Simulation summary

clean (111) surface of iridium, surface Ir atom (bonded to 9 Ir, and to Ti of the adsorbate; 0.1 Å above the adsorbate-free surface's top heavy atom; one of 2 alike) beside the adsorbed product of the step Ti(NMe2)3* → Ti(NMe2)2* + NMe2* (earlier: Ti(NMe2)4 dissociates at its bond to NMe2), surface coverage 0.98 nm⁻²; r²SCAN ΔSCF on r²SCAN+rVV10 geometries (remark: its lab check passed, but had no case like this; the product may have lower forms); Ir 4f7/2 core-level binding energy relative to E<sub>F</sub> (calibrated against one experimental peak): 60.34 eV; binding energy offset of the iridium 4f7/2 photoemission peak from the substrate's own peak: -0.47 eV; initial-state contribution to the Ir 4f7/2 core-level shift relative to the substrate peak: -0.58 eV; Ir 4f7/2 final-state shift vs. the substrate line: 0.11 eV